Q: What does r2SCAN + Boltzmann transport with a constant mean free path give for TiCr2 (Fd-3m) (r2SCAN structure) (remark: not checked against measurements)?
A: The transverse orbital magnetoresistance Δρ/ρ at Bλ = 100 T nm (averaged over three axes) is 0.60 %, the transverse orbital magnetoresistance Δρ/ρ at Bλ = 1000 T nm (averaged over three axes) is 23 %, the orbital Δρ/ρ (B ∥ I, three-axis average, Bℓ = 100 T nm) is 0.091 % and the orbital Δρ/ρ (B ∥ I, three-axis average, Bℓ = 1000 T nm) is 3.6 %.

Q: What does r2SCAN+SOC give for ZrPtAl (P-62m) (r2SCAN-optimized geometry)?
A: The ballistic conductance per unit area across the (0001) plane is 0.579 ×10¹⁵ S/m², the ballistic conductance per unit area across the (10-10) plane is 0.265 ×10¹⁵ S/m², the ballistic conductance per unit area across the (11-20) plane is 0.259 ×10¹⁵ S/m² and the ballistic conductance per unit area across the (10-11) plane is 0.517 ×10¹⁵ S/m².